Q: What does r²SCAN give for SbO(AsO4) [#19]?
A: The position of the strongest infrared absorption band is 799 cm⁻¹, the intensity of the strongest IR band is 945 km/mol, the total IR intensity is 4889 km/mol and the largest ωLO among the polar modes is 959 cm⁻¹.

Q: What does r²SCAN give for NaSr3NbO6 [R-3c]?
A: The position of the strongest infrared absorption band is 328 cm⁻¹, the intensity of the strongest IR band is 2181 km/mol, the total IR intensity is 9685 km/mol and the largest ωLO among the polar modes is 653 cm⁻¹.

Task: estimate the r²SCAN result for Sn2OF5 [C2/m].
Answer: position of the strongest infrared absorption band 604 cm⁻¹, intensity of the strongest IR band 591 km/mol, total IR intensity 2935 km/mol and largest ωLO among the polar modes 693 cm⁻¹

Task: estimate the r2SCAN+U and HSE06 result for HfVSi2O7 [C2].
Answer: position of the strongest infrared absorption band 902 cm⁻¹, intensity of the strongest IR band 2150 km/mol, total IR intensity 9531 km/mol and largest ωLO among the polar modes 1252 cm⁻¹